Computed values

formula, space group, case, method, remark, ²⁹Si Fermi contact term [MHz], silicon-29 dipolar hyperfine coupling constant (A∥ − A_iso)/2 [MHz]
4H-SiC, No. 186, "substitutional Mg impurity at the Si site neighboring a substitutional Ti impurity at the Si site, 4H polytype, charge 0, spin 1, on the quasi-cubic site of Si and the quasi-cubic site of Si, about C1 symmetry, nucleus: Si with 4 C at 1.86 to 1.88 Å, 1.86 Å from the atom with the most spin", PBEsol on HSE06 geometries, the ground state is unsure; the isotropic part lacks core polarization, 8.26, -0.33